First-principles data

La3NS3 [Pnma] / evGW0 / calculated band gap 2.44 eV
Cu2GeTe4Tl2 [Ibam] / HSE06 / calculated band gap 0.00 eV
Ca3Fe2O12SiZr2 [I41/acd] / r2SCAN+U / calculated band gap 3.26 eV
BiGd12O28Ta3 [C2/m] / HSE06 / calculated band gap 3.69 eV
TbBr3 [P63/mmc] / HSE06 (remark: 4f levels left out) / calculated band gap 3.64 eV
HgCr2O4 [Fd-3m] / r2SCAN+rVV10 / calculated band gap 0.74 eV
Sc2TeO6 [P321] / HSE06 / calculated band gap 5.05 eV
(NH3OH)2C4O4N10·H2O [P-1] / HSE06 / calculated band gap 2.55 eV